## HfO2 (Pca21), Ta on Hf's site next to Zr on Hf's site, charge 0, spin 1/2, about C1 symmetry, nucleus: Hf with 7 O at 2.04 to 2.26 Å, 3.38 Å from the atom with the most spin
HSE06 results
remark: the electron may be partly the host's own
atomic spin population (Voronoi partitioning): 0.006 electrons
d-projected spin magnetization within the atom's PAW sphere: 0.005 electrons